DFT results

Nb$_3$Se$_2$ in I4/mmm / vdW-DF-cx / mass density: 7.61 g cm⁻³ / energy above the lowest-energy combination of other phases: 33 meV/atom / density of states at the Fermi level: 0.40 per eV per atom
SnGa$_2$Te in I$\bar{4}$2d / r2SCAN+rVV10 / mass density: 5.42 g cm⁻³ / energy above the lowest-energy combination of other phases: 41 meV/atom / energy of cohesion: 3.15 eV atom⁻¹
Al$_3$Ta$_4$Ti in I4/mcm / r2SCAN / mass density: 10.54 g cm⁻³ / energy of cohesion: 6.19 eV atom⁻¹ / density of states at the Fermi level: 0.632 per eV per atom
lithium disilicate (Li$_2$Si$_2$O$_5$) in Ccc2 / r2SCAN / mass density: 2.46 g cm⁻³ / energy above the lowest-energy combination of other phases: -2 meV/atom / energy of cohesion: 5.80 eV atom⁻¹; vs experimental value: density 2.454 g/cm³ (orthorhombic)